We ran harmonic transition-state theory on optB88-vdW//rev-vdW-DF2 on the reaction NiCp(NO)* → Ni(cyclo[CCHCHCHCH])(NO)* + H* on Ni/Si-terminated NiSi(111) precovered with 2.6 Si per nm² (slab cell with a surface area of 1.16 nm²) (remark: the same calculation in rev-vdW-DF2 missed its lab check on clean surfaces' barriers; an adsorbed state may be short-lived; may be too fast, as any rise to the separated fragments isn't counted) and found that its log10 of the forward rate constant in s⁻¹ (200 °C) is 0.0, its log10 of the forward rate constant in s⁻¹ (300 °C) is 2.2 and its log10 of the forward rate constant in s⁻¹ (400 °C) is 3.8. When an O atom (bonded to 4 In; 3.04 Å from the defect) at an O vacancy (charge +2; the missing O was bonded to 3 In; nearest metals In at 2.2 Å, In at 2.4 Å, In at 2.7 Å, Zn at 2.9 Å and In at 3.4 Å) in amorphous indium-zinc oxide (5:1 In:Zn) is calculated with LAK on r2SCAN geometries (remark: such values missed their lab check; a learned potential made the glass), the quadrupole coupling C_Q of ¹⁷O is -1.73 MHz. We ran DFT-PBEsol on the band of the C-C stretch of CH bonded to two C and Hf (the higher in wavenumber of 2 such; 2 modes per cell) at the reacting site before the step O-Hf(C5H5)(OH)2* + H2O → O-Hf(OH)3* + CpH (earlier: HfCp(NMe2)3 binds at O-H and loses NMe2 as HNMe2, then H2O replaces the grafted group's NMe2 with OH, releasing HNMe2 (twice)) on α-cristobalite SiO2(101) surface with 4.9 single silanol groups per nm² (1.6 nm² per periodic cell) (remark: such values missed their lab check in r2SCAN+rVV10) and found that its harmonic wavenumber (intensity-weighted mean) is 1371 cm-1. We ran HSE06 on r2SCAN geometries on InGaZnO4 (R3m) with Sb on 25% of the Zn sites (3.1×10²¹ cm⁻³) (crystal with Ga and Zn in separate layers, periodic array of neutral dopants, at the undoped r2SCAN lattice, site symmetry 1, no spin-orbit coupling) (remark: not checked against measurements; the host is distorted throughout the cell; another form is close in energy, and other methods may prefer it) and found that its shift on doping of the lowest level into which the conduction band edge splits is -2.343 eV, its spectral weight of the lowest level into which the conduction band edge splits is 30 %, its shift on doping of the second-lowest level into which the conduction band edge splits is 0.484 eV and its spectral weight of the second-lowest level into which the conduction band edge splits is 62 %. We ran DFT-PBEsol on diffusion of the Ni vacancy along the coincidence interface of Si-terminated NiSi2(111) with O-terminated α-quartz SiO2(0001) (matched at 7:4 surface cells, rotated by 19.1°, SiO2 strained by 2.4% and 2.4%) (remark: the same calculation in r2SCAN missed its lab check; an idealized interface; may depend on the cell's width) and found that its segregation energy from the same defect in bulk NiSi2 (negative if bound) is -1.60 eV. When the reaction Ru(acac)3* + H* → Ru(acac)2* + Hacac* on Al-terminated RuAl(100) precovered with 11.2 H per nm² (1.61 nm² cell, Hacac: acetylacetone (enol), acac: acetylacetonate) is calculated with r2SCAN+rVV10//rev-vdW-DF2 (remark: the same calculation in rev-vdW-DF2 missed its lab check on clean surfaces' barriers; the barrier may be far too high, as the path may not begin at the reactant's lowest pose; a lower path, on which other bonds change too, may exist; the clean surface's value is doubtful; only an estimate, as no saddle converged; the clean surface's cell may differ in width; it binds differently on the clean surface), the energy of the transition state less that on the clean surface, both relative to the gas is 0.90 eV. We ran hybrid DFT (HSE06) on an N atom (bonded to 3 Si at 1.71 to 1.79 Å; 4.9 Å from the defect's centre; 0.2 Å into the amorphous Si3N4 from the interface) at interstitial H (charge -1; 0.8 Å into the Si from the interface) in a stack of Si3N4 on Si(001) (remark: one small model of the interface) and found that its intrinsic-atomic-orbital (IAO) charge of N (ground state) is -1.10 e. We ran ωB97X-D3(BJ) on gaseous Si(NH2)3(CH(C(CH2)(CH3))2) and found that its dipole moment is 1.09 D. When the band of the bend of OH bonded to Si (mixed with the antisymmetric Si-N stretch of NH bonded to two Si; Si-O stretch of OH bonded to Si; 9 modes per cell) on (0001) face of beta-Si3N4 carrying 6.0 OH sites and 6.0 NH sites per nm² (1.5 nm² per periodic cell) is calculated with r2SCAN+rVV10 (remark: such values missed their lab check in r2SCAN+rVV10), the harmonic wavenumber of the band's lowest mode is 990 cm-1, the harmonic wavenumber of the band's highest mode is 1017 cm-1, the harmonic wavenumber (as seen by a field normal to the surface) is 1017 cm-1 and the harmonic wavenumber (as seen by a field parallel to the surface) is 990 cm-1. When solid Os(C5Me5)(C10H11) (C10H11 has SMILES [CH2-]C(C)=Cc1ccccc1) (molecular crystal, space group P21/c, 4 formula units per primitive cell, hypothetical packing copied from the Ru analogue) is calculated with rev-vdW-DF2 (remark: this method missed its lab check on differences between like compounds; this functional's sublimation energies depend on the pseudopotentials), the static sublimation energy (no vibrations) is 121.1 kJ/mol, the sublimation enthalpy at 298 K (estimated as the static energy minus 2RT) is 116.1 kJ/mol, the energy to separate the crystal into unrelaxed molecules is 123.6 kJ/mol and the energy change of a free molecule on relaxing from its shape in the crystal is -2.5 kJ/mol. When an O atom (bonded to 3 Ga at 1.80 to 1.90 Å) in Ga2O3 in the amorphous phase (melt-quench model no. 5, without defects) is calculated with r2SCAN with semicore states (remark: such values missed their lab check; a learned potential made the glass), the quadrupole coupling C_Q of ¹⁷O is 4.11 MHz. We ran LDA on r2SCAN+rVV10 geometries on a vacuum-separated ZrO2 (110) slab containing 6 cation planes and constructed from the tetragonal structure (space group P42/nmc) (orientation given for a 3.6 × 3.6 × 5.2 Å bulk cell, each surface carrying 1 adsorbed HF per 26 Å²) (remark: not checked against measurements; the bare film is only metastable; it may have no barrier to the lower form; only metastable) and found that its energy change from the bare film (per HF taken up, negative if favorable) is -2.649 eV.